Computed values

| formula | method | nearest-neighbour C_ads–W_surf distance [angstrom] | longest C-H bond length in the adsorbate [angstrom] | longest C-C bond length in the adsorbate [angstrom] |
|---|---|---|---|---|
| CH₂CCH/W(110) | rev-vdW-DF2 | 2.13 | 1.10 | 1.45 |